DFT results

Cd3Se2Te (space group P3m1), +3% biaxial strain in the (0001) plane, other dimensions held
functional: bond-order (force field)
E(ε) − E(0): 16.46 meV/atom
mean in-plane stress (negative in compression): 2.807 GPa

HgO (space group P3221), +1.5% biaxial strain in the (11-20) plane
functional: r2SCAN+D3(BJ)
E(ε) − E(0): 1.563 meV/atom
mean in-plane stress (negative in compression): 1.020 GPa

BaSb2Al2O7 (space group R32), +1.2% strain applied along the [11-20] axis
functional: GGA-PBEsol
E(ε) − E(0): 0.625 meV/atom
uniaxial stress (tension positive): 0.996 GPa

BaAsF (space group Cmcm), +2% (001) biaxial strain, out-of-plane dimension fixed
functional: PET-MAD-S 1.6 (machine-learned potential)
E(ε) − E(0): 6.263 meV/atom
mean in-plane stress (negative in compression): 1.962 GPa

CoSn2 (space group Fm-3m), +1% biaxial strain in the (001) plane, other dimensions held
functional: MACE-MPA-0 (machine-learned potential)
E(ε) − E(0): 2.613 meV/atom
mean in-plane stress (negative in compression): 2.069 GPa

Li2Mg2TlGaO6 (space group C2), ε_biax = +0.75% in the (001) plane
functional: MACE-MPA-0 (machine-learned potential)
E(ε) − E(0): 0.881 meV/atom
mean in-plane stress (negative in compression): 1.802 GPa

CsPbInCl6 (space group P312), -1.6% uniaxial strain along [11-20]
functional: r2SCAN+rVV10
E(ε) − E(0): 0.092 meV/atom
uniaxial stress (tension positive): -0.060 GPa

Ba2LuPO6 (space group Fm-3m), +1.6% biaxial strain in the (001) plane
functional: r2SCAN+rVV10+SOC
E(ε) − E(0): 6.278 meV/atom
mean in-plane stress (negative in compression): 4.889 GPa